{"compound": "tetragonal HfZr4TiN6", "space_group": "P4mm", "system": "C substituting for N (site 6 of 6), 1 in 24", "method": "N12", "average DOS within approximately ±0.4 eV of the Fermi level [states/eV per atom]": 0.362}
{"compound": "cubic Ca3YAu4", "space_group": "Im-3m", "system": "Na substituting for Ca, 1 in 12", "method": "WC", "average DOS within approximately ±0.4 eV of the Fermi level [states/eV per atom]": 0.627}
{"compound": "tetragonal ZnAlGaSiAs4", "space_group": "I-4", "method": "PBEsol", "orientationally averaged effective hole mass (harmonic average) [mₑ]": 0.170, "polycrystalline shear modulus in the Voigt-Reuss-Hill approximation [GPa]": 42.40, "Young's modulus E in the Hill approximation [GPa]": 106.5, "highest Gamma-point phonon wavenumber of the calculated cell [1/cm]": 382.6, "formation energy referenced to the I-42m phases of ZnGa2SiAs4 and ZnAl2SiAs4 [meV atom⁻¹]": 1.151, "Voigt-Reuss-Hill Poisson ratio ν_VRH": 0.257}
{"compound": "LiInF3", "system": "(001)-cut slab, about 13 Å thick (on the ordered crystal's own axes)", "method": "HISS+SOC", "calculated E_gap [eV]": 0.00}
{"compound": "tetragonal Co4Pt5Cu (101)", "space_group": "P4/mmm", "system": "10.6 Å film", "method": "PBEsol", "average DOS within approximately ±0.2 eV of the Fermi level [states/eV per atom]": 1.079, "electron spin polarization in an energy window around E_F [%]": -56.14, "max. atomic spin moment m_s [Bohr magnetons]": 2.048}
{"compound": "tetragonal VFeGa (110)", "space_group": "I4mm", "system": "6.0 Å film", "method": "HSE06", "calculated E_gap [eV]": 0.00}
{"compound": "orthorhombic Ti9Ta2Pd16", "space_group": "Fmm2", "system": "far pair", "method": "HSE06", "average DOS within approximately ±0.4 eV of the Fermi level [states/eV per atom]": 0.529}
{"compound": "cubic SrYIr4", "space_group": "F-43m", "system": "La substituting for Sr, 1 in 4", "method": "BLYP", "remark": "doubtful: it includes the strain energy of another functional's geometry", "substitutional energy [eV]": -0.91}
{"compound": "Cs2AgCuBr6", "space_group": "I4/mmm", "system": "(100) surface, 11.1 Å film", "method": "PBEsol", "WF [eV]": 6.07}
{"compound": "orthorhombic Zr2Ni2In", "space_group": "Cmmm", "method": "HSE06", "remark": "doubtful: it includes the strain energy of another functional's geometry", "formation energy [eV/atom]": -0.51}
{"compound": "hexagonal Ba2Zn2SiSn (11-20)", "space_group": "P-6m2", "system": "9.0 Å film", "method": "PBEsol", "IP [eV]": 3.19}
{"compound": "cubic MnAl (manganese aluminum)", "space_group": "Pm-3m", "system": "Au substituting for Mn, 1 in 16", "method": "optB86b-vdW", "remark": "doubtful: it includes the strain energy of another functional's geometry", "substitutional energy [eV]": -0.07}